1. PdIn3 [No. 194]: DFT (PBEsol) computed band gap 0.00 eV
2. Li2NbBiO6 [No. 146], -3% (0001) biaxial strain: DFT (PBEsol) lattice constant a 5.185 Å, lattice constant c 14.48 Å, density 6.085 g/cm³, mean distance to the nearest neighbour 1.990 Å, shortest distance from Nb to its first shell of neighbours 1.885 Å, longest distance from Nb to its first shell of neighbours 2.122 Å